compound, symmetry, case, functional, remark, surface energy [J m⁻²]
Ag2CdSiSeS3, Cm, (001) surface, r2SCAN, may be polar, 0.96
Rb12Au6O(01-12) surface, R-3, -, r2SCAN+rVV10, -, 0.17
AgMg2GaTe4, I-42m, (101) surface, r2SCAN, -, 0.40
TlSeS(42-3) surface, C2, -, r2SCAN+rVV10, -, 0.35
KAuSn(112) surface, Pnma, -, r2SCAN, -, 0.37
BiAsO4, P21/c, (010) surface, r2SCAN, -, 0.51
Hf2Pd, I4/mmm, (001) surface, r2SCAN, -, 1.77
UMn(331) surface, Fd-3m, -, r2SCAN, -, 2.18
Rh7Ir2(0001) surface, P-3m1, -, r2SCAN+rVV10, -, 2.68
La3SbO(211) surface, Pm-3m, -, r2SCAN+rVV10, -, 1.04
1T-ZrSe2, P-3m1, (0001) surface, r2SCAN+rVV10, -, 0.16
Tb2PbN(20-21) surface, P6_3/mmc, -, r2SCAN, -, 1.10
Ca3MgTe4(01-18) surface, R-3m, -, r2SCAN, -, 0.32
MgCuAs(013) surface, Pnma, -, r2SCAN, -, 0.77
NbGeH(11-21) surface, P-6m2, -, r2SCAN, -, 1.99
FeCo8(100) surface, I4/mmm, -, r2SCAN, -, 2.69
PdVO4, I41md, (310) surface, r2SCAN, -, 0.50
Cu3TiTe4, P-43m, (111) surface, r2SCAN, -, 0.46
Ca2Bi(110) surface, I4/mmm, -, r2SCAN+rVV10, -, 0.69
Sc3IrO(010) surface, Cmcm, -, r2SCAN, -, 1.27
Sr4Cu2O7, P21/c, (10-4) surface, r2SCAN, -, 0.90
Y11Ge10, I4/mmm, (114) surface, r2SCAN, -, 1.15
CaBi2(131) surface, Cmcm, -, r2SCAN+rVV10, -, 0.60
double perovskite Ba2ScSbO6(311) surface, -, -, r2SCAN, -, 1.40
Sc2ZrN2, Immm, (103) surface, r2SCAN, -, 1.51
Pb3GeS4(105) surface, I4/mmm, -, r2SCAN+rVV10, perhaps lowered by a distortion, 0.29
AgCuHgGeTe4(123) surface, I-4, -, r2SCAN, -, 0.34
chalcopyrite zinc germanium diphosphide(102) surface, -, -, r2SCAN+rVV10, -, 1.08
La3RhPd(100) surface, P2_1/c, -, r2SCAN, -, 0.76
Fe2TiGa, Fm-3m, (311) surface, r2SCAN, -, 1.84
Er5Rh2O12(11-2) surface, C2/m, -, r2SCAN, -, 1.09
tin ditelluride (SnTe2), P-3m1, (01-12) face, r2SCAN, -, 0.17